Simulation summary

formula, space group, case, theory, remark, result
orthorhombic TaWMo(100) surface, "Fmm2, No. 42", 6.4 Å thick film, PBEsol, -, surface energy 3.87 J/m²
NbMo2Se6, -, "neutral Nb-on-Mo antisite (site 2 of 2) in a sheet, 27-atom cell, from the pure elements", PET-OMat-S (machine-learned potential), -, formation energy -0.40 eV
tetragonal SrPt2GaAl(100) surface, "I-4m2, No. 119", 6.3 Å thick film, r2SCAN, -, surface energy 1.10 J/m²
monoclinic BaCu6SeTe6, "P2, No. 3", "Bi_Te defect (site 2 of 4), 1 out of 12", r²SCAN+SOC, doubtful: it includes the strain energy of another functional's geometry, substitution energy 0.98 eV
monoclinic Ta2RuPt(001) surface, "C2/m, No. 12", 4.8 Å thick film, r2SCAN, -, surface energy 2.16 J/m²
orthorhombic CaIn2SnBi2(110) surface, "Pmc21, No. 26", 12.7 Å thick film, PBEsol, -, mean distance to the nearest neighbour 3.083 Å; distance between the film's outermost nuclei 11.95 Å; shortest distance between two atoms 2.987 Å
monoclinic AgZnGaS3(010) surface, "Cm, No. 8", 3.8 Å thick film, SevenNet-0 (machine-learned potential), -, surface energy 0.24 J/m²
monoclinic La6GeTe5(010) surface, "C2/m, No. 12", 20.2 Å thick film, vdW-DF, doubtful: it includes the strain energy of another functional's geometry, surface energy 0.67 J/m²
TiSiO4, P63mc, -, mTASK, doubtful, hole mass (harmonic mean over directions) 1.821 m_e
trigonal NaTl2CrCl6(11-20) surface, "P-3m1, No. 164", 13.8 Å thick film, PBEsol, -, largest spin moment on one atom 2.718 μB
CsPbTlBr6, P312, "(11-20) surface, 15.1 Å film", PBEsol, -, ionization potential 6.58 eV
monoclinic ordered ZnS0.5Se0.5, "Cm, No. 8", "Se_S^× defect (site 2 of 4), 32-atom cell, chemical potentials of the pure elements", r²SCAN+rVV10, doubtful: it includes the strain energy of another functional's geometry, formation energy 0.36 eV